Calculated properties

| Compound | Functional | Result |
|---|---|---|
| C49 ZrSi$_{2}$(021) with a cubic Ir(111) overlayer | r²SCAN+rVV10 | work of separation (WoS) 4.87 J/m2; shortest interatomic distance across the interface 2.23 Å; contact potential 0.665 eV |
| cubic GaN(100) on top of cubic RuTe$_{2}$(100) | r²SCAN+rVV10 with HSE06 band edges | VBM of the film relative to the substrate -1.43 eV; CBM of the film relative to the substrate 0.870 eV |